Simulation summary

r2SCAN run on rhombohedral Pd3In2Se2 (R-3m, rhombohedral) finished: resistivity times mean free path along worst axis = 26.7 ×10⁻¹⁶ Ω m²
r2SCAN run on SrNiIn3 (Pnma) finished: resistivity times mean free path along worst axis = 41.7 ×10⁻¹⁶ Ω m²
r2SCAN run on tetragonal ordered Sr0.75Ca0.25Zn (P4/mmm, tetragonal) finished: resistivity times mean free path along worst axis = 18.1 ×10⁻¹⁶ Ω m²
r2SCAN run on tetragonal InGa2Sn2 (I4/mmm, tetragonal) finished: resistivity times mean free path along worst axis = 25.5 ×10⁻¹⁶ Ω m²